First-principles data

Compound, Space group, Case, Theory, Remark, Result
monoclinic Ba6PdAg5, #12, "neutral Pd antisite on the Ag site (next to 8 Ba), 36-atom host supercell", HSEsol, -, electronic density of states near the Fermi level (within about 0.4 eV) 0.677 states/eV per atom
tetragonal MgPd5Bi, #123, "neutral Mg self-interstitial, 28-atom host supercell", r²SCAN, -, electronic density of states near the Fermi level (within about 0.4 eV) 0.333 states/eV per atom
monoclinic PbCd5S3Se3, #8, "neutral interstitial Li atom, 36-atom host supercell", r²SCAN, "doubtful: the moment doesn't fit the electron count, so bands are partly filled on this k-mesh", net magnetic moment of the simulation cell (spin only) 0.750 μ_B; largest local spin magnetic moment μ_spin 0.118 μ_B
tetragonal MgZr2Ti, #123, "neutral Zr antisite on the Ti site, relative to the pure elements, supercell of 36 atoms", r²SCAN, -, ΔEf 0.20 eV
monoclinic Ti2Mo6Al, #12, -, v2-sregTM, -, electronic density of states near the Fermi level (within about 0.2 eV) 0.802 states/eV per atom
trigonal Pt7Ni2, #162, "(11-20) face, 9.4 Å thick film", GGA-PBEsol, -, total magnetic moment per atom 0.34 Bohr magnetons per atom
monoclinic LiInSi2O6, #15, -, r²SCAN, -, minimum nearest-neighbour distance 1.600 Å
TaRhNi4, F-43m, "neutral Ni vacancy, 24-atom cell, from the pure elements", GGA-PBEsol, -, ΔEf 1.65 eV
Ca2AuO2Br, R-3m, "neutral Au vacancy, 24-atom cell, from the pure elements", r²SCAN, -, ΔEf 2.41 eV
tetragonal In2AlNAs2, #119, -, r²SCAN, -, cell volume per atom 21.8 Å³ per atom
MnAl, -, "(100) film, about 8 Å thick (on the ordered crystal's own axes), with Ga for the outermost Al", MS-PBEl, -, electronic density of states near the Fermi level (within about 0.2 eV) 0.592 states/eV per atom; spin polarization near the Fermi level -31.63 %; largest local spin magnetic moment μ_spin 3.265 μ_B
orthorhombic Zr3VO, #63, -, GGA-PBEsol, -, total magnetic moment per atom 0.28 Bohr magnetons per atom